clean (001)-oriented monoclinic HfO2 surface, C atom (in CH3O; bonded to 3 H and O) of reacted MeOH (split into CH3O (on Hf) and H (on O)), at a coverage of 0.95/nm²
functional: HSE06 ΔSCF on r2SCAN+rVV10 geometries
remark: not checked against measurements; the surface is metastable, as it has a lower form; other products may be lower
C 1s core-level shift (CLS) with respect to carbon bonded to 3 H and one O in the free methanol molecule: -0.73 eV

dried a-SiO2 with strained, exposed Si atoms and 1.4 free OH groups per nm², C atom (bonded to 3 H and C; 2.8 Å above the adsorbate-free surface's top heavy atom) of intact adsorbed SiMe3(NEt2), at a coverage of 0.69/nm²
functional: HSE06 ΔSCF on r2SCAN+rVV10 geometries
remark: not checked against measurements; one small patch, and a learned potential made the glass; the surface is metastable, as it has a lower form
core-level C 1s binding-energy shift (relative to C bonded to 3 H and C in gaseous SiMe3(NEt2)): 1.18 eV

bare α-Al2O3(0001), C atom (bonded to N and 2 C; C-N 1.35 Å, C-C 1.40 to 1.41 Å) of intact adsorbed benzotriazole, coverage 0.73 per nm²
functional: HSE06 ΔSCF on r2SCAN+rVV10 geometries
remark: not checked against measurements
core-level C 1s binding-energy shift (relative to C bonded to N and 2 C in gaseous benzotriazole, 1.36, 1.39 and 1.41 Å from its heavy neighbours): -0.47 eV

clean Ir(111), C atom (in C9H15Pt; bonded to H, 2 C and Pt; one of 2 alike) of the adsorbed product of the step Pt(MeCp)Me3 → C9H15Pt* + H* (Pt(MeCp)Me3 dissociates at a C-H bond of the ring's methyl), at a coverage of 0.98/nm²
functional: RPBE ΔSCF on r2SCAN+rVV10 geometries
remark: not checked against measurements; the product may have lower forms
core-level C 1s binding-energy shift (relative to C bonded to H, 2 C and Pt in gaseous Pt(MeCp)Me3, 1.43, 1.43 and 2.33 Å from its heavy neighbours, after adding the adsorbate-free surface's work function): 0.12 eV